Calculated properties

amorphous oxide with a metal composition of In:Ga:Zn = 10:1:1, O atom (neighbours Ga at 1.84 Å (which has 4 O), In at 2.05 Å (6 O), In at 2.10 Å (5 O); 3.77 Å from the defect) at interstitial H (charge -1; as H on metal; nearest metals Zn at 1.9 Å, Ga at 2.0 Å, In at 2.1 Å, In at 3.1 Å and In at 3.1 Å) / r²SCAN ΔSCF (remark: not checked against measurements; a learned potential made the glass; usually not the lowest form at this charge; without the cell's charged background, about 0.2 eV higher per unit of positive charge) / core-level O 1s binding-energy shift (relative to its element's mean in the defect-free film) -0.03 eV
non-crystalline In-Zn oxide of metal composition In:Zn = 1:3, Zn atom (bonded to 4 O; 3.40 Å from the defect) at an O vacancy holding one H (charge +1; as H on metal; the missing O was bonded to 1 In and 3 Zn; nearest metals In at 1.8 Å, Zn at 2.1 Å, Zn at 2.2 Å, Zn at 2.2 Å and In at 3.3 Å) / r2SCAN (remark: such values missed their lab check; a learned potential made the glass) / quadrupole coupling C_Q of ⁶⁷Zn 15.3 MHz / field-gradient asymmetry η 0.46
Si(OEt)4 adsorbed on α-cristobalite SiO2(101) with 4.9 F per nm², molecularly adsorbed at 0.61 per nm² / HSE06-D3//r²SCAN+rVV10 (remark: not checked against measurements) / adsorption energy (negative if bound) -0.71 eV
corundum (alumina), F_O-F_O, charge -1, spin 1/2, about C1 symmetry, nucleus: O with 4 Al at 1.80 to 2.06 Å, 2.97 Å from the atom with the most spin / HSE06 (remark: this charge is never the stable one; the sign means little, as η is near 1) / quadrupole coupling eQVzz/h of ¹⁷O 2.34 MHz / field-gradient asymmetry η 0.95
non-crystalline Ga-Zn oxide of metal composition Ga:Zn = 1:5, Zn atom (bonded to 4 O; 3.59 Å from the defect) at an O vacancy (charge 0; the missing O was bonded to 4 Zn; nearest metals Zn at 1.5 Å, Zn at 1.7 Å, Zn at 2.4 Å, Zn at 2.9 Å and Zn at 3.0 Å) / LAK on r²SCAN geometries (remark: such values missed their lab check; a learned potential made the glass; includes a lasting rearrangement of the glass) / quadrupole coupling C_Q of ⁶⁷Zn -13.4 MHz
SiMe3(NMe2) adsorbed on fluorinated rutile GeO2(110), with 5.6 terminal F and 5.6 bridging F per nm², molecularly adsorbed at 0.93 per nm² / r²SCAN+rVV10 (remark: the gap nearly closes, so it's sensitive to the cell and method) / shortest nonbonded distance from adsorbate H to surface F 2.38 Å / largest change in Si-N bond length on adsorption 0.045 Å / largest change in Si-C bond length on adsorption -0.012 Å / largest change in C-N bond length on adsorption -0.010 Å
non-crystalline In-Zn oxide of metal composition In:Zn = 2:1, O atom (of a hydroxyl; neighbours In at 2.21 Å (which has 6 O), In at 2.23 Å (5 O); H at 0.986 Å; 0.99 Å from the defect) at an O vacancy holding two H (charge +2; as one H on metal and a hydroxyl; the missing O was bonded to 4 In; nearest metals In at 1.9 Å, In at 2.0 Å, In at 2.4 Å, In at 2.6 Å and In at 3.3 Å) / r2SCAN (remark: not checked against measurements; a learned potential made the glass; includes a lasting rearrangement of the glass; without the cell's charged background, about 0.2 eV higher per unit of positive charge; with the core hole its sign may differ) / initial-state O 1s binding-energy shift (relative to its element's mean in the defect-free film) 0.67 eV / initial-state O 1s binding-energy shift (relative to the same atom without the defect) 1.37 eV
gaseous RuH(CO)4, name: tetracarbonylhydridoruthenium / binary-encounter-Bethe (BEB) theory on G0W0 levels//ωB97X-D3(BJ) (remark: not checked against measurements) / total electron-impact ionization cross section at 50 eV 16.0 Å² / total electron-impact ionization cross section at 70 eV 17.6 Å² / total electron-impact ionization cross section at 100 eV 17.8 Å² / total electron-impact ionization cross section at 200 eV 15.0 Å² / total electron-impact ionization cross section at 500 eV 9.30 Å² / total electron-impact ionization cross section at 1000 eV 5.76 Å²
O interstitial in low-density amorphous InGaZnO4 (5.53 g/cm³) / DD-PBE0 (remark: a learned potential made the glass; not checked against measurements, and a related check on crystals missed) / standard deviation over sites of the transition level above valence band (0/-2) 0.30 eV
4H-SiC (P63mc) with a substitutional Mg concentration of 1.3×10²¹/cm³ (2.78% of C lattice sites), periodic array of neutral dopants, site beside 4 Si (quasi-cubic), at the undoped r2SCAN lattice, site symmetry 1, no spin-orbit coupling / r2SCAN (remark: not checked against measurements; another form is close in energy, and other methods may prefer it) / shift on doping of the fourth-lowest level into which the conduction band edge splits 0.444 eV / spectral weight of the fourth-lowest level into which the conduction band edge splits 21 %
ferroelectric Pca2_1 ZrO2(001) film sandwiched between W(110) electrodes under short-circuit conditions, 8 cation planes thick, bcc W strained to fit the film, abrupt single-domain model, polarization counted from cubic fluorite, with 1 O removed for each outermost cation at its top interface, polarized toward the top interface / TASK on r²SCAN+rVV10 geometries (remark: not checked against measurements) / shift of the top interface's electron barrier from the stoichiometric interface's -1.67 eV
amorphous In-Ga-Zn oxide (In:Ga:Zn = 5:1:6), O atom (bonded to 2 In, 1 Ga and 1 Zn; to 2 In and 2 Zn without the defect; 3.14 Å from the defect) at an O vacancy holding two H (charge +2; as one H on metal and a hydroxyl; the missing O was bonded to 2 In and 1 Ga; nearest metals Ga at 1.8 Å, In at 2.3 Å, In at 2.4 Å, Zn at 3.4 Å and Zn at 3.7 Å) / r2SCAN (remark: such values missed their lab check; a learned potential made the glass) / quadrupole coupling C_Q of ¹⁷O -3.09 MHz / field-gradient asymmetry η 0.74
product complex of the gas-phase ligand exchange Ta((CH3)3CN)(N(CH3)2)3 + AlH(CH3)2 → TaH((CH3)3CN)(N(CH3)2)2 + Al(N(CH3)2)(CH3)2, 2S+1 = 1 / ωB97X-D3(BJ) / Al-N distance (bond that the reaction forms) 1.94 Å / Al-N Mayer bond order (bond that the reaction forms) 0.61
bond scission in SiH3N(CH3)2* to give N(CH3)2* and SiH3* on Si-terminated CoSi2(111) with a pre-existing Co adlayer of 5.4 atoms per nm², 1.12 nm² surface supercell / rev-vdW-DF2 (remark: this method missed its lab check on clean surfaces' barriers; an adsorbed state may be short-lived; it may split as it lands) / activation barrier from the adsorbed reactant 1.40 eV
[Ge(C2H3O2)(C2H4O2)(OH)3] = [Ge(C2H3O2)2(OH)3]⁻ + H⁺ in aqueous solution, ligand, in any protonation state: acetate / ωB97M-V/SMD//B3LYP-D4 with 12 explicit outer waters (remark: this method missed its lab check; the method's mean absolute error on like measurements is 1.6 log units) / pKa at 25 °C 0.6 / standard Gibbs energy of reaction at 25 °C 3.6 kJ/mol
hydroxylated monoclinic HfO2(001) surface (7.6 bridging OH/nm²), surface O atom (bonded to 2 Hf, and to Mo of the adsorbate; 0.1 Å below the adsorbate-free surface's top heavy atom; O-Hf 2.16 to 2.19 Å, O-adsorbate Mo 1.92 Å) beside the adsorbed product of the step O-H* + O-MoO2Cl* → (O)2MoO2* + HCl (earlier: MoO2Cl2 binds at O-H and loses Cl as HCl), surface coverage 0.95 nm⁻² / PBEsol ΔSCF on r²SCAN+rVV10 geometries (remark: its lab check passed, but had no case like this; the product may have lower forms) / core-level O 1s binding energy (from the vacuum level of the adsorbate-free surface, calibrated to one measured line) 536.34 eV / core-level O 1s binding-energy shift (relative to the substrate's own line) 0.94 eV